Simulation summary

| compound | symmetry | system | method | remark | result |
|---|---|---|---|---|---|
| LaZnAl | Imm2 | (100) surface, 4.6 Å film | HSEsol+SOC | doubtful: it includes the strain energy of another functional's geometry | surface formation energy 1.3 J/m^2 |
| monoclinic SSe7Sn2V2 | Cm | P substitutional on Se (site 5 of 7), with 14.3% phosphorus | DFT-r2SCAN | - | density of states N(E) averaged over approximately EF ± 0.4 eV 0.488 states/eV per atom; spin polarization near the Fermi level 42.18 %; cell spin magnetic moment 2.499 μB; largest local spin magnetic moment μ_spin 1.659 μB |